## ScTiBiAlO6 in R3, +1.6% biaxial strain in the (0001) plane
LDA results
net magnetic moment μ: 0.00 μB per atom

## GeO, nanosheet
rev-vdW-DF2 results
remark: doubtful: it relaxed to a cell whose proportions differ from the given one's by over 8%
direction-averaged hole mass mh (harmonic mean): 2.794 m_e